DFT results

When AcHf2N3 (Immm) is calculated with r2SCAN meta-GGA, the red-green coordinate a* minus yellow-blue coordinate b* is -12.7.
When Sc5SbSe4 (Immm) is calculated with the Boltzmann equation for a metal (on r²SCAN's electron-phonon coupling, with PBEsol's spin-orbit correction), the electron λ_mfp (300 K, r2SCAN, any SOC correction applied) is 2.5 nm, the phonon-limited electrical resistivity at room temperature is 56.63 uOhm cm, the 300 K resistivity of 8-nm-wide square nanowires from r2SCAN, corrected for spin-orbit interaction where applicable is 63.4 uOhm cm, the r2SCAN Drude scattering time τ of electrons at room temperature, including any SOC correction is 4.0 fs, the ρ_max/ρ_min over directions (r2SCAN, SOC-corrected where applicable) is 1.23 and the lowest principal value of ρe-ph at room temperature from r2SCAN with any correction for spin-orbit interaction is 50.13 uOhm cm.
When HfZnAl2 (P4/mmm) is calculated with r²SCAN+rVV10, the median-to-maximum ratio of the plasma frequencies along the three principal axes is 0.94, the flat-surface absorptance averaged over the solar spectrum is 45 %, the visible light transmittance of a film 10 nm thick is 18 %, the plasmonic figure of merit −ε′/ε″ at 633 nm is 0.00, the reflectance at 633 nm is 50 % and the 633 nm reflectivity contrast between light polarizations is 3 points.
When Nb2Te2S (P2_1/m) is calculated with r2SCAN meta-GGA, the G-modulus is 37 GPa and the modulus of elasticity is 94 GPa.
We ran r2SCAN meta-GGA on CaLaFeVO6 (Pc) and found that its spectrally averaged (400–700 nm) volume-normalised absorption of a small nanosphere in water is 3.2 μm² per μm³.
We ran PBEsol, with independent particles on HfTa2N (P4/nmm) (gap: HSE06, wavelength: 365, period: 100, width: 30, height: 150) and found that its film n at 365 nm is 2.35 and its film extinction coefficient at 365 nm is 2.04.
When ε-indium(II) selenide(10-12) is calculated with r²SCAN+rVV10 (remark: may be polar), the E_surf is 0.68 J/m².
When OsAl2 (I4/mmm) is calculated with r²SCAN with independent particles and HSE06's gap, where absorption reaches 1 per μm (remark: by direct transitions alone, 1.20 eV above the indirect gap), the absorption onset (α = 1 μm⁻¹) is 2.21 eV.
We ran r²SCAN, with independent particles on Fe6CoAl (R-3m) and found that its film extinction coefficient at 365 nm is 2.82 and its film n at 365 nm is 2.53.
When Ca2Si5N8 (Cc) is calculated with HSE06 hybrid DFT, the calculated direct gap Eg^dir is 4.90 eV.
We ran r2SCAN meta-GGA on ErNiAl4(130) (Cmcm) (spin polarization neglected) and found that its E_surf is 1.61 J/m².
When Ca5Ga6O14 (Cmc2_1) is calculated with HSE06 hybrid DFT, the E_f is -2.45 eV per atom.